GeSi5 (P3m1), pressure: 3 GPa by PET-OMAD-S (machine-learned potential) → atomic volume 19.7 Å³/atom
La4PdNiO8 (C2/m), pressure: 3 GPa by PET-OMat-S (machine-learned potential) (remark: not the ground state) → atomic volume 14.5 Å³/atom